Simulation summary

gaseous BH(AsH3) (name: (arsine)hydridoboron) was studied in binary-encounter-Bethe (BEB) theory on G0W0 levels//ωB97X-D3(BJ) (remark: not checked against measurements; a ground state's spin is unsure; a species has a lower, rearranged form), where its total ionization cross section at an incident electron energy of 50 eV equals 8.52 Å², its total ionization cross section at an incident electron energy of 70 eV equals 8.43 Å², its total ionization cross section at an incident electron energy of 100 eV equals 7.73 Å², its total ionization cross section at an incident electron energy of 200 eV equals 5.64 Å², its total ionization cross section at an incident electron energy of 500 eV equals 3.10 Å² and its total ionization cross section at an incident electron energy of 1000 eV equals 1.83 Å². Within binary-encounter-Bethe (BEB) theory on G0W0 levels//ωB97X-D3(BJ), gaseous Mo(allyl) (name: (allyl)molybdenum) (remark: not checked against measurements) is found to have a total ionization cross section at an incident electron energy of 50 eV of 17.0 Å², a total ionization cross section at an incident electron energy of 70 eV of 17.2 Å², a total ionization cross section at an incident electron energy of 100 eV of 16.3 Å², a total ionization cross section at an incident electron energy of 200 eV of 12.5 Å², a total ionization cross section at an incident electron energy of 500 eV of 7.16 Å² and a total ionization cross section at an incident electron energy of 1000 eV of 4.30 Å².